DFT results

| formula | space group | theory | remark | top zone-centre optical mode [cm⁻¹] |
|---|---|---|---|---|
| Ba6Sr8Ni | R-3 | PBEsol | without LO-TO splitting | 138 |
| ordered In0.5Al0.5Se | Cc | PBEsol | without LO-TO splitting | 368 |